Simulation summary

When La2Au4Ga3Sb (P-4m2, #115) is calculated with r²SCAN, the N(E) within ~0.4 eV of EF is 0.462 states/eV per atom.

When a Hf-for-Zr substitution (Hf_Zr) (site 5 of 7) in Zr7TaC4N4 (Pm, #6) (14.3% Hf doping) is calculated with HSE06, the N(E) within ~0.4 eV of EF is 0.234 states/eV per atom.

We ran PBEsol on neutral interstitial He (He_i) in Sr3YIr8 (Cm, #8) (supercell of 36 atoms) and found that its N(E) within ~0.4 eV of EF is 0.786 states/eV per atom.

When a neutral Al vacancy defect (v_Al) in Cu3AlTe4 (I-42m, #121) (supercell of 32 atoms) is calculated with optB88-vdW, the N(E) within ~0.4 eV of EF is 0.642 states/eV per atom.

We ran HISS on neutral interstitial C (C_i) in NbIr7 (Fm-3m, #225) (supercell of 32 atoms) and found that its N(E) within ~0.4 eV of EF is 0.499 states/eV per atom.

We ran BEEF-vdW on a neutral Cu interstitial (Cu_i) in Ba2CuAuO4 (P4/mmm, #123) (supercell of 32 atoms) and found that its N(E) within ~0.4 eV of EF is 0.463 states/eV per atom and its largest on-site spin moment is 0.000 μB.

We ran r²SCAN on a neutral C interstitial in Ca3Ag2Al7 (R-3m) (48-atom cell) and found that its N(E) within ~0.4 eV of EF is 0.347 states/eV per atom.

We ran vdW-DF3-opt2 on a Hf-for-Sr substitution (Hf_Sr) (13-fold site) in Sr4In2N (I41/amd, #141) (substituted fraction x = 1/16) and found that its N(E) within ~0.4 eV of EF is 0.397 states/eV per atom.